First-principles data

Task: estimate the DFT-r2SCAN result for NiRh3Ga4 (Fmmm).
Answer: unscreened plasma energy of free electrons 5.73 eV, least unscreened plasma energy over polarisations 4.39 eV, lowest plasmon 18.92 eV, sunlight absorbed by an opaque piece 43 %, daylight through a 10 nm film 32 % and width of hyperbolic range 0.00 eV

Task: estimate the DFT-r2SCAN result for HfNiZn2 (Cmcm).
Answer: unscreened plasma energy of free electrons 4.57 eV, least unscreened plasma energy over polarisations 2.03 eV, lowest plasmon 14.62 eV, plasmonic quality −ε1/ε2 at 633 nm 0.34, sunlight absorbed by an opaque piece 39 % and daylight through a 10 nm film 34 %

Q: What does DFT-r2SCAN give for orthorhombic Zr2Ir2Zn (Immm)?
A: The unscreened plasma energy of free electrons is 4.02 eV, the least unscreened plasma energy over polarisations is 3.06 eV, the lowest plasmon is 13.61 eV, the sunlight absorbed by an opaque piece is 44 %, the daylight through a 10 nm film is 32 % and the width of hyperbolic range is 0.00 eV.

Q: What does DFT-r2SCAN give for orthorhombic Y3Au4Si4 (Immm)?
A: The unscreened plasma energy of free electrons is 3.60 eV, the least unscreened plasma energy over polarisations is 2.32 eV, the lowest plasmon is 15.48 eV, the sunlight absorbed by an opaque piece is 49 %, the daylight through a 10 nm film is 36 % and the width of hyperbolic range is 0.00 eV.

Q: What does DFT-r2SCAN give for tetragonal MgPt4Zn2Ge (P4/mmm)?
A: The unscreened plasma energy of free electrons is 6.57 eV, the least unscreened plasma energy over polarisations is 6.04 eV, the lowest plasmon is 15.76 eV, the plasmonic quality −ε1/ε2 at 633 nm is 0.23, the sunlight absorbed by an opaque piece is 38 % and the daylight through a 10 nm film is 33 %.

Q: What does DFT-r2SCAN give for Ni9InGa2 (P4/mmm)?
A: The unscreened plasma energy of free electrons is 3.90 eV, the least unscreened plasma energy over polarisations is 3.56 eV, the lowest plasmon is 16.51 eV, the plasmonic quality −ε1/ε2 at 633 nm is 0.55, the sunlight absorbed by an opaque piece is 33 % and the daylight through a 10 nm film is 22 %.

Q: What does DFT-r2SCAN give for tetragonal Ca2Pd3AuAl4 (P-4m2)?
A: The unscreened plasma energy of free electrons is 5.12 eV, the least unscreened plasma energy over polarisations is 4.23 eV, the lowest plasmon is 11.84 eV, the plasmonic quality −ε1/ε2 at 633 nm is 1.3, the sunlight absorbed by an opaque piece is 24 % and the daylight through a 10 nm film is 38 %.

Q: What does r2SCAN+rVV10 give for tetragonal Mg2Bi (P4/nmm)?
A: The unscreened plasma energy of free electrons is 5.47 eV, the least unscreened plasma energy over polarisations is 4.50 eV, the lowest plasmon is 12.35 eV, the sunlight absorbed by an opaque piece is 42 %, the daylight through a 10 nm film is 20 % and the width of hyperbolic range is 0.00 eV.